According to r2SCAN+rVV10, Cs2AgAmCl6 (Fm-3m, cubic) has a mean electron effective mass of 4.20 electron masses.